First-principles data

With PET-MAD (a learned potential), we obtain for antimony migrating across site 7 along the 129° Si³⁺-O-Si⁴⁺ bridge in +4.0%-strained thick rough Si(001)/SiO2 interface model E a formation energy (reference: atom in c-Si) of 2.40 eV and a migration energy of 0.928 eV.

With r2SCAN (VASP, relaxed), we obtain for the P-for-Ge substitution at plane 2, site 1 (2 Ge + 2 Si coordination) in a-Ti0.50(Si,Ge)0.50-on-Si0.5Ge0.5 contact sample 2 a segregation energy relative to the bulk of -0.448 eV, an n-SBH change of -0.108 eV and an excess volume introduced by the dopant of -1.24 Å³.

With PET-MAD (a learned potential), we obtain for a Σ5(310) grain boundary in Mo with O at interstitial site 1, C at interstitial site 2 and substitutional O at the tight site a grain boundary segregation energy per defect of -2.06 eV and an excess volume Vex of 1.08 Å.

With a tunnelling model on r2SCAN (VASP, relaxed, spin orbit: False), we obtain for Sb for Si in plane 2 (site 2, with 2 Ti and 4 Si as neighbours) at a contact of amorphous Ti0.50Si0.50 on Si, sample 9 a log₁₀ of contact resistivity ρc in Ω-cm² of -9.36.

Calculations on Si migration along O-Si⁴⁺-O at the Si(001)/SiO2 interface under +0.7% strain (model A, around site 18, Si-O-Si angles 144° and 154°) with HSE06 (VASP, on relaxed structures) yield a formation energy (reference: atom in c-Si) of 2.84 eV and a migration energy of 2.02 eV.

With r2SCAN (VASP, relaxed, force limit: 0.01), we obtain for the Ga-on-Si defect in atomic layer 3 (site 4, next to 4 Si atoms) of the Si/amorphous Ti0.50Si0.50 junction, sample 14 a segregation energy relative to the bulk of -0.882 eV, an n-SBH change of 0.296 eV and an excess volume introduced by the dopant of 1.29 Å³.

With r2SCAN (VASP, four layers), we obtain for an O adlayer on a monolayer Pt film on Ir(111) under an imposed strain of -2% an O adsorption energy at 1/4 ML coverage of -0.583 eV, a differential O chemisorption energy (1/4 → 1/2 ML) of 0.139 eV, a work-function change Δφ at 1/4 monolayer of 0.33 eV and a ν(O–surface) at 1/4 ML coverage of 488 1/cm.

With PET-MAD (a learned potential), we obtain for the Ru (20-21) GB + P interstitial (site #1) a grain boundary segregation energy per defect of -0.0656 eV, a grain boundary energy of 0.78 J m⁻² and an excess volume Vex of 0.531 Å.

Calculations on the O/W(110) system after a total O2 exposure of 10 L at T = 250 K with kinetic Monte Carlo on BEEF-vdW (Quantum ESPRESSO) yield an O* coverage of 0.88 ML.

With PET-MAD (a learned potential), we obtain for a Σ = 13 (320) molybdenum grain boundary with S inserted in cavity 1, a second S in place of the loosely packed Mo atom and a monovacancy in place of the tightly packed one a grain boundary segregation energy per defect of -1.76 eV and an excess volume Vex of 0.923 Å.

Calculations on Al substituting for Ge in plane 1 at the interface of amorphous Ti0.50(Si,Ge)0.50 on Si0.5Ge0.5 (site 4, with 3 Ti, 2 Ge and 1 Si neighbors, sample 9) with r²SCAN yield an excess volume introduced by the dopant of -1.19 Å³, an E_res after dopant removal of 0.0022 eV and a magnitude of the volume change remaining once the dopant is removed of 0.19 Å³.

With ωB97M-V (Psi4, def2-TZVPD), we obtain for SiCl(OH) insertion into H3Si-SiH3 an E(TS) − E(separated reactants) for insertion of 107.89 kJ mol⁻¹, a reaction energy ΔE of -103.00 kJ mol⁻¹ and a singlet–triplet gap of the inserting species of 280.25 kJ mol⁻¹.